rev-vdW-DF2 on r²SCAN+rVV10 geometries gives Cr single atom + V_S(top) + V_S(bottom), nearest pair, in free-standing 1T-PtS2 monolayer (remark: the same calculation in r2SCAN+rVV10 missed its lab check; may not be converged; the empty opening is metastable; the highest hop lies on one face, not in the crossing) a saddle-point energy for passing through, measured from the free-atom limit of -2.98 eV and an energy at the through-sheet saddle point with respect to an adatom on the defect-free sheet of -1.10 eV.

LAK on r²SCAN geometries predicts that SnO2 (space group P42/mnm) with 3.12% of the Sn atoms replaced by Mo (8.6×10²⁰ cm⁻³) (neutral dopants in a periodic supercell, undoped r2SCAN lattice parameters, without SOC) (remark: not checked against measurements) has a doped-to-undoped conduction band velocity ratio at the filling level for one electron per dopant, corrected for supercell band folding of 0.98, an unfolded conduction-band spectral weight at the Fermi level expected for one electron per dopant of 97 %, a Mo-derived fraction of the conduction band (CB) at the nominal Fermi level for one electron per impurity of 0.5 % and a contribution of the replaced host atom to the conduction band before doping, at the Fermi level for one electron per dopant of 1.8 %.

transition-state theory on HSE06-D3(BJ)//r²SCAN+rVV10 predicts that RuO4 adsorbed on a full inhibitor layer of butanoic acid (bound by nPrCOOH + OH* → C4H7O2* + H2O; 3.4 per nm²), less one molecule per cell, on a-SiO2 with an OH site density of 4.1 sites/nm² (lateral cell area 1.45 nm², under 10 Pa of gas) (remark: not checked against measurements; one patch of a glass that a learned potential made; the slab has a lower form; with estimated vibrations) has a lg θeq for molecular adsorption at 250 °C, with no reactions considered of -7.3.

HSE06-D3(BJ)//r²SCAN+rVV10 predicts that the reaction C3H7Cl2Si* + H* → C3H8 + Cl2Si* at a full inhibitor layer of trichloro(propyl)silane (bound by Si(nPr)Cl3 + H* → SiC3H7Cl2* + HCl; 2.7 per nm²) on a-Al2O3 with an OH site density of 7.2 sites/nm² (1.11 nm² surface unit cell) (remark: r2SCAN+rVV10 missed its lab check on layers' densities and losses; a lower path may exist; one patch of a glass that a learned potential made; the saddle may be that of another motion; the slab has a lower form) has a reaction barrier of 2.46 eV.

r²SCAN gives an O atom (bonded to 1 In, 1 Ga and 1 Zn at 1.85 to 2.16 Å) (the lower in coupling of 2 such) in amorphous In-Ga-Zn-O (In:Ga:Zn = 3:2:1) (undefected host, quenched structure no. 1) (remark: such values missed their lab check; a learned potential made the glass) a ¹⁷O quadrupolar coupling constant C_Q of 5.56 MHz and a ηQ of 0.41.

a collision-limit estimate on PBE0-D3(BJ) predicts that the gas-phase reaction [Ag(OMe)]2 → 2 Ag(OMe) (remark: not checked against measurements) has an upper-bound log10 k(p→∞) at 200 °C, with k in s⁻¹ of 0.2, an upper-bound log10 k(p→∞) at 300 °C, with k in s⁻¹ of 3.3 and an upper-bound log10 k(p→∞) at 400 °C, with k in s⁻¹ of 5.5.

RPBE gives an Ag adatom on Pd(100) (remark: the same calculation in r2SCAN+rVV10 missed its lab check on barriers; the slab's magnetism may be an artefact) an Ed (hopping, easiest direction) of 0.404 eV.

DD-RSH-CAM predicts that an Y-on-Cd substitution in wurtzite CdS (P6_3mc) (remark: this method missed its lab check) has a highest stable charge q of 1 e and a lowest charge state that is stable of 0.00 e.

RPBE//r²SCAN+rVV10 predicts that the reaction Hf(Me2amd)* + F* + H(Me2amd)(g) → Hf(Me2amd)2* + HF(g) (Me2amd = N,N'-dimethylacetamidinate) at a top Hf atom (originally bonded to 5 F and 1 O) on amorphous HfO2 with 6.7 F per nm² (1.19 nm² cell) (remark: not checked against measurements; a state may be metastable; crowded by its periodic images; one patch of a glass that a learned potential made; the surface is metastable, as it has a lower form) has an energy change on ligand uptake of 1.15 eV.

PBEsol predicts that rutile TiO2 with 2 Ti replaced by Y and 1 oxygen vacancy in a supercell of 12 formula units (lowest-energy config. found, stress = 0, SG Pm, ideal rutile axes a ≤ b) (remark: not checked against measurements; the rutile cell can't hold a distortion that may lower it; functionals disagree on whether it's polar; its symmetry isn't settled; undoped rutile TiO2 comes out much too soft; includes local shifts around the defects) has an average a-axis polar displacement of titanium atoms of 0.046 Å, a mean Ti polar displacement along the b axis of 0.046 Å and a polar displacement parallel to c averaged over titanium sites of 0.025 Å.

LAK on r²SCAN geometries gives an H atom (neighbours Ga at 1.65 Å (which has 3 O), In at 2.27 Å (5 O); nearest O at 2.57 and 2.78 Å) at an O vacancy holding one H (charge +1; as H on metal; the missing O was bonded to 2 In, 1 Ga and 1 Zn; nearest metals Ga at 1.8 Å, In at 2.2 Å, In at 2.6 Å, Zn at 3.6 Å and Zn at 3.7 Å) in low-density a-InGaZnO4 (ρ = 5.53 g/cm³) (remark: such values missed their lab check, which had only other elements; a learned potential made the glass; includes a lasting rearrangement of the glass) a C_Q(²H) of 0.052 MHz and a ηQ of 0.23.

rev-vdW-DF2 predicts that Ni(tmeda)Cl adsorbed on Ni-terminated δ-Ni2Si(100) (axes b < a < c) (tmeda: tetramethylethylenediamine) (remark: some starts fell apart, so it may be short-lived) has a d_min(Ni–Si), adsorbate Ni to surface Si of 2.29 Å, a shortest Ni-Ni bond length at the adsorbate/surface interface of 2.50 Å, a d_min(N–Ni), adsorbate N to surface Ni of 2.08 Å, a d_min(Cl–Ni), adsorbate Cl to surface Ni of 2.35 Å, a Ni–N bond length in the adsorbate of 2.20 Å and a longest C-N bond length in the adsorbate of 1.50 Å.